{"compound": "Zr2Te7", "space_group": "#162", "method": "r2SCAN+rVV10", "B_0 [GPa]": 26}
{"compound": "Mg3GdN3", "space_group": "#194", "method": "r2SCAN", "B_0 [GPa]": 127}
{"compound": "FeSi-type rhodium monosilicide", "method": "r2SCAN", "B_0 [GPa]": 246}
{"compound": "PtSrO3", "space_group": "#185", "method": "r2SCAN", "B_0 [GPa]": 85}